| formula | system | theory | mean bond length of La [Å] | mean bond length of Zr [Å] |
|---|---|---|---|---|
| monoclinic (P21/c) ZrO2 with La on 12.5% of the cation sites and compensating vacancies on 3.12% of the O sites | clamped to the polar phase's (001) plane at -2% biaxial strain, in its own lowest orientation, one quasi-random Zr28La4O62 cell | r²SCAN+rVV10 | 2.383 | 2.117 |